DFT results

We ran r2SCAN meta-GGA on MoAg4O4 (P21/c, monoclinic) (spin-unpolarized) and found that its formation energy per atom is -0.99 eV/atom. We ran r²SCAN+rVV10 on VLaP2 (P4/nmm, tetragonal) and found that its formation energy per atom is -1.14 eV/atom. We ran r2SCAN meta-GGA on Sn2MoNb (Pmma, orthorhombic) and found that its formation energy per atom is -0.03 eV/atom. We ran r²SCAN+rVV10 on TaC2O6 (P-3, trigonal) and found that its formation energy per atom is -1.94 eV/atom. When Y2C3Sb (Cm) (no spin) is calculated with r²SCAN+rVV10, the formation energy per atom is -0.54 eV/atom. We ran r²SCAN+rVV10 on Ru2YO5 (P-1, triclinic) (spin-unpolarized) and found that its formation energy per atom is -1.89 eV/atom. We ran r2SCAN meta-GGA on Rh2BaSiS6 (C2, monoclinic) and found that its formation energy per atom is -1.03 eV/atom. When BaAgZnO3 (C2/m) is calculated with r2SCAN meta-GGA, the formation energy per atom is -1.48 eV/atom. When CuO (P42/mmc, tetragonal) is calculated with r²SCAN+U+rVV10, the formation energy per atom is -0.81 eV/atom. In experiments on CuO (C2/c), the formation enthalpy is -38.5 kcal/mol (291 K). When Cu7LuO12 (Im-3, cubic) is calculated with r2SCAN meta-GGA, the formation energy per atom is -1.01 eV/atom. We ran r²SCAN+rVV10 on SbBSeS3 (P1, triclinic) and found that its formation energy per atom is -0.33 eV/atom. When YPSe3 (P-1, triclinic) is calculated with r²SCAN+rVV10, the formation energy per atom is -1.10 eV/atom.